compound, symmetry, case, functional, remark, result
HfSiO4, "I41/amd, No. 141", "missing Hf atom, charge 0, atom: O with 1 O at 1.49 Å and 1 Si at 1.70 Å, 1.9 Å from the defect", r2SCAN ΔSCF, "such values missed their lab check; less sure, as charge may have moved towards the hole", O 1s core-level shift (CLS) referenced to the ideal bulk crystal 1.81 eV; screening contribution to the O 1s binding-energy shift with respect to the pristine crystal -0.20 eV
InGaZnO4 in the amorphous state, -, "O atom (neighbours Ga at 1.82 Å (which has 4 O), Zn at 1.90 Å (4 O), Zn at 2.05 Å (4 O); 2.6 Å from the defect) at interstitial H (charge -1; as H on metal; nearest metals In at 1.8 Å, In at 1.9 Å, Ga at 3.1 Å, Ga at 3.2 Å and Zn at 3.4 Å)", HSE06 ΔSCF on r2SCAN geometries, "not checked against measurements; a learned potential made the glass; usually not the lowest form at this charge; includes a lasting rearrangement of the glass; without the cell's charged background, about 0.2 eV higher per unit of positive charge", O 1s core-level shift (CLS) from the mean O binding energy in the pristine film -0.17 eV
α-quartz SiO2, -, "pair made of Sn substituting for Si and P substituting for Si, charge +1, atom: O with 1 P at 1.52 Å and 1 Sn at 1.98 Å, 1.5 Å from the defect", PBEsol ΔSCF on r2SCAN geometries, such values missed their lab check, O 1s core-level shift (CLS) referenced to the ideal bulk crystal 1.75 eV
a-HfO2 with OH coverage of 6.7 nm⁻², -, "O atom (bonded to C, and to 2 Hf of the surface) of intact adsorbed butanal, surface concentration Γ = 0.84 nm⁻²", PBEsol ΔSCF on r2SCAN+rVV10 geometries, "not checked against measurements; one small patch, and a learned potential made the glass; a bond of the surface opens", core-level O 1s binding-energy shift (relative to O bonded to C in gaseous butanal) -2.31 eV
"In-Ga-Zn oxide (amorphous, 2:1:1 metal atomic ratio)", -, "O atom (neighbours Zn at 1.86 Å (which has 4 O), In at 2.09 Å (5 O), In at 2.11 Å (6 O); 3.68 Å from the defect) at interstitial H (charge -1; as H on metal; nearest metals In at 1.8 Å, Ga at 2.4 Å, In at 2.6 Å, In at 3.2 Å and Zn at 3.4 Å)", LAK ΔSCF on r2SCAN geometries, "not checked against measurements; a learned potential made the glass; usually not the lowest form at this charge; includes a lasting rearrangement of the glass; without the cell's charged background, about 0.2 eV higher per unit of positive charge", O 1s core-level shift (CLS) from the mean O binding energy in the pristine film -0.54 eV
"bare CoSi2(111), ending in a Si-Co-Si trilayer", -, "O atom (bonded to C and Si) of intact adsorbed Si(OEt)4, coverage 0.91 per nm²", r2SCAN ΔSCF on r2SCAN+rVV10 geometries, not checked against measurements; the hole is probably overscreened in this small cell, "core-level O 1s binding-energy shift (relative to O bonded to C and Si in gaseous Si(OEt)4, after adding the adsorbate-free surface's work function) 0.16 eV; final-state (screening) part of the O 1s shift (relative to O bonded to C and Si in gaseous Si(OEt)4, after adding the adsorbate-free surface's work function) -1.63 eV"
alpha-Al2O3, -, "Al interstitial, charge +3, atom: O with 5 Al at 1.85 to 2.15 Å, 1.9 Å from the defect", HSE06 ΔSCF on r2SCAN geometries, such values missed their lab check, O 1s core-level shift (CLS) referenced to the ideal bulk crystal 1.94 eV
monoclinic-phase HfO2(010) capacitor with W(110) electrodes and 5.6 excess O atoms per nm², -, O atom (bonded to 1 Hf at 2.01 Å and 2 W at 2.02 to 2.09 Å; 2.6 Å from the defect's centre; 1.6 Å into the monoclinic HfO2(010) from the electrode's outer plane) at interstitial N (1.7 Å into the monoclinic HfO2(010) from the electrode's outer plane) in a stack, r2SCAN ΔSCF, atoms' shifts narrowly missed their lab check; one small model of the interface; atoms move off their sites; the shift's zero is unsure by a few tenths of an eV, ΔBE(O 1s) vs. the defect-free m-HfO2(010) mean at 3–5.5 Å from the metal -0.85 eV
rutile SnO2, "P42/mnm, No. 136", "Sc substituting for Sn, charge -1, atom: O with 2 Sn at 2.02 to 2.04 Å and 1 Sc at 2.10 Å, 2.1 Å from the defect", r2SCAN ΔSCF, such values missed their lab check, "O 1s core-level shift (CLS) referenced to the ideal bulk crystal -0.88 eV; initial-state component of the oxygen 1s XPS chemical shift, referenced to the defect-free host -0.93 eV; screening contribution to the O 1s binding-energy shift with respect to the pristine crystal 0.05 eV"
Al2O3 on (0001) 4H-SiC, -, O atom (bonded to 1 C at 1.42 Å and 1 Al at 1.69 Å with an angle of 164°; 0.5 Å into the amorphous Al2O3 from the interface at the C face (000-1) of 4H-SiC) in a stack, HSE06 ΔSCF, atoms' shifts narrowly missed their lab check; one small model of the interface, core-level shift (CLS) of O 1s from its mean binding energy at interior sites of the amorphous Al2O3 -0.66 eV
"In-Ga-Zn oxide (amorphous, 1:1:4 metal atomic ratio)", -, "O atom (neighbours Ga at 1.85 Å (which has 4 O), Zn at 1.99 Å (4 O), Zn at 2.06 Å (4 O), Zn at 2.40 Å (4 O); 2.82 Å from the defect) at an O vacancy (charge 0; the missing O was bonded to 2 Ga and 1 Zn; nearest metals Ga at 1.4 Å, Ga at 1.6 Å, Zn at 1.7 Å, Ga at 3.1 Å and Ga at 3.5 Å)", r2SCAN ΔSCF, not checked against measurements; a learned potential made the glass, O 1s core-level shift (CLS) from the mean O binding energy in the pristine film 0.01 eV
SiO2 on (11-20) 4H-SiC, -, O atom (bonded to 2 Si at 1.60 Å with an angle of 139°; 4.9 Å into the amorphous SiO2 from the interface) in a stack, r2SCAN ΔSCF on HSE06 geometries, atoms' shifts narrowly missed their lab check; one small model of the interface, core-level shift (CLS) of O 1s from its mean binding energy at interior sites of the amorphous SiO2 0.18 eV
Ga2O3 in the amorphous state, -, "O atom (neighbours Ga at 1.84 Å (which has 4 O), Ga at 1.95 Å (5 O), Ga at 1.99 Å (6 O)), defect-free quenched configuration #1", LAK ΔSCF on r2SCAN geometries, not checked against measurements; a learned potential made the glass, O 1s core-level shift (CLS) from the mean O binding energy in the pristine film -0.37 eV
"La2O3(0001) (hexagonal phase, clean surface)", -, "surface O atom (bonded to H and 3 La; 0.4 Å above the adsorbate-free surface's top heavy atom) beside reacted acetic acid (split into C2H3O2 (on La) and H (on O)), surface concentration Γ = 0.83 nm⁻²", PBEsol ΔSCF on r2SCAN+rVV10 geometries, "its lab check passed, but had no case like this; the substrate's O line converged slowly; other products may be lower; a little less sure, as it converged slowly", O 1s relative binding energy (substrate line set to zero) 2.57 eV
a-Ga-Zn-O (cation ratio Ga:Zn = 2:1), -, "O atom (neighbours Ga at 1.84 Å (which has 4 O), Ga at 1.86 Å (4 O), Ga at 2.03 Å (5 O); 2.8 Å from the defect) at interstitial H (charge -1; as H on metal; nearest metals Ga at 1.6 Å, Zn at 1.8 Å, Ga at 2.9 Å, Ga at 3.2 Å and Zn at 3.2 Å)", r2SCAN ΔSCF, "not checked against measurements; a learned potential made the glass; usually not the lowest form at this charge; includes a lasting rearrangement of the glass; without the cell's charged background, about 0.2 eV higher per unit of positive charge", O 1s core-level shift (CLS) from the mean O binding energy in the pristine film 0.22 eV
cubic Y2O3, "Ia-3, No. 206", "Sb substituting for Y, charge -2, on the Y site with 6 O at 2.25 to 2.33 Å, atom: O with 3 Y at 2.12 to 2.22 Å, 3.4 Å from the defect", r2SCAN ΔSCF, such values missed their lab check, "O 1s core-level shift (CLS) referenced to the ideal bulk crystal -1.33 eV; initial-state component of the oxygen 1s XPS chemical shift, referenced to the defect-free host -1.26 eV; screening contribution to the O 1s binding-energy shift with respect to the pristine crystal -0.07 eV"
model of the nitrided Si(110)–SiO2 interface, -, "O atom (bonded to 2 Si at 1.60 to 1.66 Å with an angle of 158°; 3.2 Å from the defect's centre; 0.7 Å into the amorphous SiO2 from the interface) at a Si dangling bond (backed by three Si, a centre of the Pb family) (charge -1; 0.4 Å into the Si from the interface) in a stack", PBEsol ΔSCF on HSE06 geometries, atoms' shifts narrowly missed their lab check; one small model of the interface, "O 1s BE shift (reference: mean peak position inside the amorphous SiO2, defect absent) -1.38 eV; O 1s core-level shift in the initial-state approximation, relative to the average for atoms inside the amorphous SiO2 in the absence of the defect -0.41 eV; final-state relaxation component of the oxygen 1s photoemission shift from the average line inside the amorphous SiO2 before the defect is introduced -0.97 eV"
orthorhombic Hf0.5Zr0.5O2(100) film on an amorphous SiO2 substrate, -, "O atom (bonded to 1 H at 0.97 Å, 1 Hf at 2.08 Å and 1 Zr at 2.20 Å; bonded to the added H; 3.2 Å into the orthorhombic Hf0.5Zr0.5O2 from the interface) at interstitial H (charge +1; 2.2 Å into the orthorhombic Hf0.5Zr0.5O2 from the interface) in a stack", HSE06 ΔSCF, atoms' shifts narrowly missed their lab check; one small model of the interface; the alloy is an ordered stand-in, core-level O 1s binding-energy shift (relative to the mean line inside the orthorhombic Hf0.5Zr0.5O2 without the defect) 1.43 eV
amorphous Al2O3 on amorphous InGaZn4O7, -, O atom (bonded to 2 Zn at 1.94 to 2.00 Å and 2 In at 2.21 to 2.25 Å; 1.4 Å into the amorphous InGaZn4O7 from the interface) in a stack, HSE06 ΔSCF, atoms' shifts narrowly missed their lab check; one small model of the interface, core-level shift (CLS) of O 1s from its mean binding energy at interior sites of the amorphous InGaZn4O7 0.28 eV
a-HfO2 and a-SiO2 between two TiN(001) electrodes (+1.7 O/nm²), -, O atom (bonded to 2 Si at 1.66 to 1.68 Å and 1 Ti at 2.41 Å; 2.3 Å into the amorphous SiO2 from the electrode's outer plane) in a stack, LAK ΔSCF on r2SCAN geometries, atoms' shifts narrowly missed their lab check; one small model of the interface; the shift's zero is unsure by a few tenths of an eV; includes this model's interface dipole, "O 1s core-electron binding energy shift (ΔCEBE), zeroed at the mean for amorphous HfO2 lying 3 to 5.5 Å from the metal 1.79 eV"
2H-WSe2, -, "pair made of a H interstitial and O substituting for Se, 2H polytype, at the measured lattice, charge -1, atom: O with 1 H at 1.00 Å and 3 W at 2.21 Å, part of the defect", PBEsol ΔSCF on r2SCAN geometries, such values missed their lab check, O 1s XPS chemical shift vs. O on the Se site (q = 0) 0.96 eV
amorphous In-Zn oxide (In:Zn = 1:3), -, "O atom (of a hydroxyl; neighbours Zn at 1.94 Å (which has 4 O), Zn at 2.07 Å (4 O), In at 2.38 Å (6 O); H at 0.973 Å; 0.97 Å from the defect) at interstitial H (charge -1; as a hydroxyl; nearest metals In at 2.4 Å, Zn at 2.5 Å, Zn at 2.6 Å, Zn at 2.8 Å and Zn at 2.9 Å)", HSE06 ΔSCF on r2SCAN geometries, "a learned potential made the glass; it may ionize in a larger cell; metals trap two of the electrons, and in HSE06 such forms are almost never as stable as charge +1; includes a lasting rearrangement of the glass; without the cell's charged background, about 0.2 eV higher per unit of positive charge", O 1s core-level shift (CLS) from the mean O binding energy in the pristine film 1.30 eV
"bare, unpassivated (110) NiAl", -, "O atom (bonded to 2 O) of intact adsorbed O3, surface concentration Γ = 1.08 nm⁻²", RPBE ΔSCF on r2SCAN+rVV10 geometries, "not checked against measurements; at best metastable, as a reacted form is lower", "core-level O 1s binding-energy shift (relative to O bonded to 2 O in gaseous O3, after adding the adsorbate-free surface's work function) -10.45 eV"
bixbyite In2O3, "Ia-3, No. 206", "Ag substituting for In, charge 0, on the In site with 6 O at 2.13 to 2.23 Å, atom: O with 1 Ag at 2.00 Å and 3 In at 2.22 to 2.25 Å, 2.0 Å from the defect", r2SCAN ΔSCF, such values missed their lab check, "O 1s core-level shift (CLS) referenced to the ideal bulk crystal 0.22 eV; initial-state component of the oxygen 1s XPS chemical shift, referenced to the defect-free host 0.76 eV; screening contribution to the O 1s binding-energy shift with respect to the pristine crystal -0.54 eV"